gallium antimonide (I-4m2, No. 119), at a pressure of 1 GPa; PBEsol; cell volume per atom: 22.4 Å³/atom